thermal ALD of W on W(110) using WCl5 and CH3CH2OH, doses: 10 Pa for 2 s then 100 Pa for 10 s, with 5 s purges | a mean-field microkinetic model on r2SCAN+rVV10//rev-vdW-DF2 (worse than guessing on published processes) (remark: this model missed its lab check; no growth of W, with solid WCl2 favoured; that may be false, as this functional puts deposition too far uphill) | net W growth per cycle (300 °C): 0.00 atoms/nm²